First-principles data

Task: estimate the HSE06 ΔSCF on r2SCAN+rVV10 geometries result for a Ta atom (bonded to 5 F, and to O of the surface) of intact adsorbed TaF5 on (101) surface of α-cristobalite SiO2 with a single-silanol density of 4.9 nm⁻² (adsorbate coverage of 0.61 per nm²) (remark: not checked against measurements; less sure, as electrons probably drifted into a level that the hole pulls down; less sure for a transition metal in a compound).
Answer: EB(Ta 4f7/2) − EB(Ta 4f7/2 of Ta bonded to 5 F in gas-phase TaF5) -1.30 eV

Q: What does RPBE ΔSCF on r2SCAN+rVV10 geometries give for a surface Ta atom (bonded to 5 N, and to Cl of the adsorbate; 0.6 Å below the adsorbate-free surface's top heavy atom; one of 2 alike) beside intact adsorbed AlCl3 on bare cubic TaN(100), distorted (coverage 0.65 per nm²) (remark: its lab check passed, but had no case like this; the thin slab distorts; the surface is metastable, as it has a lower form; the slab is probably too thin, so it may be 0.4 eV off)?
A: The Ta 4f7/2 core-level shift with respect to the substrate line is -0.13 eV.